Calculated properties

- ZnIn<sub>2</sub>SnAs<sub>4</sub> in I-42m: r²SCAN+rVV10 rms displacement along one axis at 298 K (Zn) 0.116 Å, rms displacement along one axis at 298 K (In) 0.108 Å, rms displacement along one axis at 298 K (Sn) 0.099 Å, rms displacement along one axis at 298 K (As) 0.099 Å
- Na<sub>2</sub>AgP<sub>2</sub>O<sub>7</sub> in C2/c: r²SCAN rms displacement along one axis at 298 K (Na) 0.118 Å, rms displacement along one axis at 298 K (Ag) 0.111 Å, rms displacement along one axis at 298 K (P) 0.089 Å, rms displacement along one axis at 298 K (O) 0.117 Å
- K<sub>3</sub>TaF<sub>8</sub> in P6<sub>3</sub>mc: r²SCAN rms displacement along one axis at 298 K (K) 0.139 Å, rms displacement along one axis at 298 K (Ta) 0.108 Å, rms displacement along one axis at 298 K (F) 0.158 Å
- ZrSiS in P4/nmm: r²SCAN rms displacement along one axis at 298 K (Zr) 0.058 Å, rms displacement along one axis at 298 K (Si) 0.066 Å, rms displacement along one axis at 298 K (S) 0.067 Å
- Heusler YAu<sub>2</sub>In in Fm-3m: r²SCAN rms displacement along one axis at 298 K (Y) 0.112 Å, rms displacement along one axis at 298 K (Au) 0.142 Å, rms displacement along one axis at 298 K (In) 0.105 Å
- elpasolite Cs<sub>2</sub>NaInF<sub>6</sub>: r²SCAN rms displacement along one axis at 298 K (Cs) 0.118 Å, rms displacement along one axis at 298 K (Na) 0.119 Å, rms displacement along one axis at 298 K (In) 0.091 Å, rms displacement along one axis at 298 K (F) 0.129 Å
- CuAu-type InGaP<sub>2</sub>: r²SCAN rms displacement along one axis at 298 K (In) 0.093 Å, rms displacement along one axis at 298 K (Ga) 0.090 Å, rms displacement along one axis at 298 K (P) 0.086 Å
- K2YbMgBi2 in P-4m2: r²SCAN+rVV10 rms displacement along one axis at 298 K (K) 0.166 Å, rms displacement along one axis at 298 K (Yb) 0.118 Å, rms displacement along one axis at 298 K (Mg) 0.130 Å, rms displacement along one axis at 298 K (Bi) 0.122 Å
- La<sub>3</sub>FeO<sub>7</sub> in Cmcm: r²SCAN+U rms displacement along one axis at 298 K (La) 0.091 Å, rms displacement along one axis at 298 K (Fe) 0.070 Å, rms displacement along one axis at 298 K (O) 0.099 Å
- TlNi2S2 in I4/mmm: r²SCAN rms displacement along one axis at 298 K (Tl) 0.186 Å, rms displacement along one axis at 298 K (Ni) 0.121 Å, rms displacement along one axis at 298 K (S) 0.116 Å
- ZnTa<sub>2</sub>O<sub>6</sub> in P321: r²SCAN rms displacement along one axis at 298 K (Zn) 0.078 Å, rms displacement along one axis at 298 K (Ta) 0.056 Å, rms displacement along one axis at 298 K (O) 0.071 Å
- IrPdB in Fdd2: r²SCAN rms displacement along one axis at 298 K (Ir) 0.061 Å, rms displacement along one axis at 298 K (Pd) 0.081 Å, rms displacement along one axis at 298 K (B) 0.084 Å
- Hg<sub>2</sub>SnSe<sub>4</sub> in I-4: r²SCAN+rVV10 rms displacement along one axis at 298 K (Hg) 0.163 Å, rms displacement along one axis at 298 K (Sn) 0.115 Å, rms displacement along one axis at 298 K (Se) 0.125 Å
- MnPS<sub>3</sub> in R-3: r²SCAN+rVV10 rms displacement along one axis at 298 K (Mn) 0.123 Å, rms displacement along one axis at 298 K (P) 0.095 Å, rms displacement along one axis at 298 K (S) 0.108 Å
- Ba<sub>2</sub>Se<sub>3</sub> in Cmc2<sub>1</sub>: r²SCAN+rVV10 rms displacement along one axis at 298 K (Ba) 0.137 Å, rms displacement along one axis at 298 K (Se) 0.145 Å
- ScOF in P2<sub>1</sub>/c: r²SCAN rms displacement along one axis at 298 K (Sc) 0.076 Å, rms displacement along one axis at 298 K (O) 0.090 Å, rms displacement along one axis at 298 K (F) 0.099 Å
- Cu<sub>2</sub>O<sub>3</sub> in Cmmm: r²SCAN rms displacement along one axis at 298 K (Cu) 0.072 Å, rms displacement along one axis at 298 K (O) 0.084 Å
- Na<sub>4</sub>Ga<sub>3</sub>Ge<sub>3</sub>O<sub>12</sub>I in P-43n: r²SCAN rms displacement along one axis at 298 K (Na) 0.141 Å, rms displacement along one axis at 298 K (Ga) 0.092 Å, rms displacement along one axis at 298 K (Ge) 0.088 Å, rms displacement along one axis at 298 K (O) 0.119 Å, rms displacement along one axis at 298 K (I) 0.179 Å
- NiCo5S8 in F-43m: r²SCAN rms displacement along one axis at 298 K (Ni) 0.076 Å, rms displacement along one axis at 298 K (Co) 0.069 Å, rms displacement along one axis at 298 K (S) 0.073 Å
- TlAlF<sub>4</sub> in C2/c: r²SCAN rms displacement along one axis at 298 K (Tl) 0.168 Å, rms displacement along one axis at 298 K (Al) 0.078 Å, rms displacement along one axis at 298 K (F) 0.118 Å
- Zr<sub>6</sub>Ir<sub>7</sub>Al<sub>16</sub> in Fm-3m: r²SCAN rms displacement along one axis at 298 K (Zr) 0.082 Å, rms displacement along one axis at 298 K (Ir) 0.064 Å, rms displacement along one axis at 298 K (Al) 0.072 Å
- TaRhGe in F-43m: r²SCAN rms displacement along one axis at 298 K (Ta) 0.056 Å, rms displacement along one axis at 298 K (Rh) 0.058 Å, rms displacement along one axis at 298 K (Ge) 0.065 Å
- elpasolite Cs<sub>2</sub>KFeF<sub>6</sub>: r²SCAN+U rms displacement along one axis at 298 K (Cs) 0.133 Å, rms displacement along one axis at 298 K (K) 0.109 Å, rms displacement along one axis at 298 K (Fe) 0.093 Å, rms displacement along one axis at 298 K (F) 0.150 Å
- MgPtSi in Pnma: r²SCAN rms displacement along one axis at 298 K (Mg) 0.100 Å, rms displacement along one axis at 298 K (Pt) 0.090 Å, rms displacement along one axis at 298 K (Si) 0.086 Å